Calculated properties

## HfO2/Si(001), O atom (bonded to 1 Si at 1.66 Å and 2 Hf at 2.17 to 2.48 Å; 1.0 Å into the amorphous HfO2 from the interface) in a stack
HSE06 ΔSCF results
remark: atoms' shifts narrowly missed their lab check; one small model of the interface
core-level O 1s binding-energy shift (relative to the mean line inside the amorphous HfO2): 0.78 eV

## gas-phase dissociation SiH2Et2 → SiH2Et + C2H5
B2GP-PLYP-D3(BJ)//ωB97X-D3(BJ) results
remark: not checked against measurements
bond dissociation energy at 0 K: 3.56 eV

## monoclinic (P21/c) Hf0.5Zr0.5O2 where Al and Ce occupy 6.25% and 3.12% of the cation sites and compensating vacancies occupy 1.56% of the O sites, fully relaxed Zr15Hf14Al2CeO63 supercell, one special quasi-random structure
r2SCAN meta-GGA results
remark: not checked against measurements
mean optical permittivity: 4.69

## the reaction W(CO)3* → W(CO)2* + CO* on Si-terminated tetragonal WSi2(112)
r²SCAN+rVV10//rev-vdW-DF2 results
remark: this method puts whole depositions too far uphill
reaction energy (each species adsorbed separately): 0.54 eV

## gas-phase reaction BiH2(NH2) → BiH + NH3
PBE0-D3(BJ) results
remark: not checked against measurements; the products need a change of spin
activation enthalpy at 298 K (one step): 146.9 kJ/mol
activation entropy at 298 K and 1 bar (one step): 2 J/(mol K)

## the gas-phase dissociative ionization e⁻ + benzotriazole → C6H4N3 (SMILES c1ccc2c(c1)[N]N=N2) + H⁺ + 2 e⁻
CCSD(T)//ωB97X-D3(BJ) results
thermochemical threshold energy at 0 K: 18.02 eV

## freestanding (111)-oriented brookite (Pbca) TiO2 film 4 cation layers thick, 9.2 x 5.4 x 5.1 Å reference cell for hkl, uncovered surfaces
r²SCAN+rVV10 results
remark: not checked against measurements
surface energy (mean of both faces): 1.22 J/m2
magnitude of the difference between its faces' vacuum levels: 0.00 eV

## gaseous bis(ethylcyclopentadienyl)magnesium (Mg(EtCp)2), Mg atom (bonded to 10 C), isolated molecule
RPBE ΔSCF on r²SCAN+rVV10 geometries results
remark: its lab check passed, but lacked some of these elements
core-level Mg 2p3/2 binding-energy shift (relative to Mg bonded to 10 C in gaseous MgCp2): -0.30 eV

## HCl adsorbed on Cu(100), with half a layer of Cl in fourfold hollows (c(2×2)), molecular adsorption, coverage 0.99 nm⁻²
r²SCAN+rVV10 results
net Bader charge on the adsorbate: -0.01 e
work function change on adsorption: 0.30 eV

## 4H-silicon carbide, defect pair of C-site B and Si-site B, most stable configuration of each charge state
HSE06 hybrid DFT results
remark: the pair may not be bound; not checked against measurements
change in formation energy at a hydrostatic volume change of -1.5% (charge -2, Fermi level at the valence band top): -21 meV
change in formation energy at a hydrostatic volume change of +1.5% (charge -2, Fermi level at the valence band top): 15 meV
change in formation energy at -2% biaxial strain in the (001) plane (charge -2, Fermi level at the valence band top): -226 meV
change in formation energy at +2% biaxial strain in the (001) plane (charge -2, Fermi level at the valence band top): -167 meV
change in formation energy at -1% strain under uniaxial stress along [100] in the most favourable orientation (charge -2, Fermi level at the valence band top): -150 meV
change in formation energy at +1% strain under uniaxial stress along [100] in the most favourable orientation (charge -2, Fermi level at the valence band top): -68 meV

## Cp adsorbed on Rh(211)
optB88-vdW//rev-vdW-DF2 results
remark: the same calculation in rev-vdW-DF2 missed its lab check
formation energy (against CH4(g) and H2(g)): 3.55 eV

## gas-phase reaction GeMe(NMe2)3 → GeMe(NMe2)2 + NMe2
a collision-limit estimate on ωB97M(2)//PBE0-D3(BJ) results
remark: not checked against measurements
log10 of an upper bound on the high-pressure rate constant in s⁻¹ (200 °C): -14.6
log10 of an upper bound on the high-pressure rate constant in s⁻¹ (300 °C): -8.4
log10 of an upper bound on the high-pressure rate constant in s⁻¹ (400 °C): -4.1

## amorphous indium-gallium oxide (1:1 In:Ga), O atom (bonded to 1 In and 2 Ga; 3.46 Å from the defect) at an O vacancy holding one H (charge -1; as H on metal; the missing O was bonded to 3 In and 1 Ga; nearest metals Ga at 1.7 Å, In at 1.8 Å, In at 2.5 Å, Ga at 3.6 Å and Ga at 3.7 Å)
r2SCAN meta-GGA results
remark: not checked against measurements; a learned potential made the glass; metals trap two of the electrons, and in HSE06 such forms are almost never as stable as charge +1; without the cell's charged background, about 0.2 eV higher per unit of positive charge; with the core hole its sign may differ
initial-state O 1s binding-energy shift (relative to its element's mean in the defect-free film): -0.18 eV
initial-state O 1s binding-energy shift (relative to the same atom without the defect): -0.17 eV

## copper in place of an tantalum atom in amorphous Ta50Si20N30, avg. over sites
r2SCAN meta-GGA results
remark: not checked against measurements; a learned potential made the glass
substitution energy (against bulk Cu and bulk Ta): 1.72 eV

## rock salt AlN with Mg on 8.33% of the cation sites and Ta on 4.17% of the cation sites, stress-free, one quasi-random Al42Mg4Ta2N48 cell
DFT-LDA results
remark: the same calculation in HSE06 missed its lab check
calculated band gap (counting any defect levels): 1.68 eV

## bare α-Al2O3 (0001) substrate, Si atom (in H5Si2; bonded to 3 H and Si) of reacted Si2H6 (split into H5Si2 (on O) and H (on Al)), surface concentration Γ = 0.73 nm⁻²
HSE06 ΔSCF on r²SCAN+rVV10 geometries results
remark: not checked against measurements; other products may be lower
core-level Si 2p3/2 binding-energy shift (relative to Si bonded to 3 H and Si in gaseous Si2H6): -0.28 eV

## H-covered Si(001)-2×1, strained by −1.5% in its plane, reaction Si2H6(g) + H* → SiH3* + SiH4(g) (exchange with a surface group; the molecule's Si atom gives one of its own H atoms to the leaving group, and takes the surface's) at a surface Si atom, lateral cell area of 2.29 nm²
transition-state theory on ωB97M-V//r²SCAN+rVV10 results
remark: not checked against measurements
log10 of the rate constant of crossing the barrier in s⁻¹ (from the adsorbed state, 800 °C): 4.0
log10 of the rate constant of crossing the barrier in s⁻¹ (from the adsorbed state, 1000 °C): 5.3

## gaseous Mo(CO)5(N2), name: pentacarbonyl(dinitrogen)molybdenum
ωB97X-D3(BJ) results
Hirshfeld charge on the Mo atom: 0.20 e
least positive Hirshfeld charge on one carbonyl ligand: -0.09 e
most positive Hirshfeld charge on one carbonyl ligand: -0.04 e
Hirshfeld charge on the dinitrogen ligand: 0.04 e

## cyclo[CH(SiI3)CHCHCHCH] adsorbed on MoSi2(112), tetragonal polymorph, Si-terminated
rev-vdW-DF2 results
remark: this method missed its lab check
adsorption energy (negative if bound): -2.15 eV
formation energy (against HI(g), SiH4(g), CH4(g) and H2(g)): 1.66 eV

## GeFCl2⁺ + F + 2e⁻ channel in electron ionization of gaseous GeF2Cl2
B2GP-PLYP-D3(BJ)//ωB97X-D3(BJ) results
remark: not checked against measurements
thermochemical threshold energy at 0 K: 14.02 eV

## gaseous Rh(EtCp)(cod)⁻, doublet, anion of: (1,5-cyclooctadiene)(ethylcyclopentadienyl)rhodium
ωB97X-D3(BJ) results
remark: the ion is at best metastable
Hirshfeld charge on the Rh atom: 0.33 e
Hirshfeld charge on the ethylcyclopentadienyl ligand: -0.62 e
Hirshfeld charge on the 1,5-cyclooctadiene ligand: -0.71 e
Hirshfeld spin population on the Rh atom: 0.71
Hirshfeld spin population on the ethylcyclopentadienyl ligand: 0.17
Hirshfeld spin population on the 1,5-cyclooctadiene ligand: 0.12

## Sr2TiO4 in the Ruddlesden-Popper structure with 1 substitutional Ba on the Sr sublattice per 4-formula-unit cell, stress-free, space group P4mm, the ideal Ruddlesden-Popper cell's axes a ≤ b, single domain at 0 K and fixed strain
r²SCAN+rVV10 with PBEsol's Born charges and ε∞ results
remark: this method missed its lab check
permittivity between fields of ±1 MV/cm (along b): 79.1
polarization induced by 1 MV/cm (along b): 6.92 μC/cm²
energy density stored at 1 MV/cm (along b): 3.30 J/cm³

## a 3-atom Mo cluster on α-cristobalite SiO2(101) with 4.9 NH2 per nm², unreacted with the surface
r²SCAN+rVV10 results
remark: this method missed its lab check; may include a change of the surface itself; rests on an intact structure that is metastable against reacting with the surface; the program warned about an electronic state; the surface is metastable, as it has a lower form
energy of the heaped or upright form less the flat-lying form: -0.31 eV

## gas-phase reaction CH3CHCCCH2 → CH2CHCCCH2 + H
RPBE//PBE0-D3(BJ) results
reaction enthalpy at 298 K: 305.0 kJ/mol